Computed values

Task: estimate the r²SCAN result for Pd14PtBi (Amm2).
Answer: EFG Vzz (Pt) 11.7 ×10²¹ V/m², ηQ(Pt) 0.14 and ηQ(Bi) 0.11

Q: What does r²SCAN give for Sr2MnRhO6 (strontium manganese rhodium oxide) (I4/m)?
A: The stiffness constant D in the magnon dispersion E = Dq² is 309 meV Å² and the exchange stiffness parameter is 4.4 pJ/m.

Q: What does r²SCAN give for the 197Au Mössbauer spectrum of AuBaSeF (Cmme)?
A: The nuclear quadrupole splitting of Au is -4.40 mm/s, the EFG Vzz (Au) is -38.8 ×10²¹ V/m² and the ηQ(Au) is 0.66.

Q: What does r²SCAN give for Sc2Pt5Au intermetallic (Pbam)?
A: The EFG Vzz (Au) is -10.8 ×10²¹ V/m², the ηQ(Au) is 0.04, the magnitude of e²qQ/h at the Au site is 142 MHz and the highest nuclear quadrupole resonance frequency of gold is 71.2 MHz.